[DFT-r2SCAN] InGaZnO4 with an amorphous structure, O atom (bonded to 2 In and 2 Zn; 3.57 Å from the defect) at an O vacancy holding one H (charge +1; as H on metal; the missing O was bonded to 3 In and 1 Zn; nearest metals Zn at 1.8 Å, In at 2.1 Å, In at 2.4 Å, In at 2.5 Å and Ga at 3.6 Å) (remark: not checked against measurements; a learned potential made the glass; without the cell's charged background, about 0.2 eV higher per unit of positive charge; with the core hole its sign may differ): initial-state O 1s core-level shift (CLS) from the mean O binding energy in the defect-free film = 0.68 eV, O 1s binding energy shift without final-state effects, relative to the same atom in the absence of the defect = 0.09 eV